Calculated properties

r2SCAN+rVV10 run on Ge14Sb18Se17Te51 glass (remark: a learned potential made the glass; this method failed its lab check; its conductivities tend to be low) finished: Allen-Feldman thermal conductivity at 300 K = 0.135 W/(m K), thermal diffusivity at 300 K = 0.114 mm²/s
r2SCAN+rVV10 run on Hf0.82Sc0.13Mg0.05O1.885 glass (remark: a learned potential made the glass; this method failed its lab check; its conductivities tend to be low) finished: Allen-Feldman thermal conductivity at 300 K = 0.860 W/(m K), thermal diffusivity at 300 K = 0.333 mm²/s
r2SCAN+rVV10 run on amorphous Sn10Si5S85 (remark: a learned potential made the glass; this method failed its lab check; its conductivities tend to be low) finished: Allen-Feldman thermal conductivity at 300 K = 0.168 W/(m K), thermal diffusivity at 300 K = 0.123 mm²/s
r2SCAN+rVV10 run on amorphous Al61Hf39 oxide (remark: a learned potential made the glass; this method failed its lab check; its conductivities tend to be low) finished: Allen-Feldman thermal conductivity at 300 K = 0.965 W/(m K), thermal diffusivity at 300 K = 0.386 mm²/s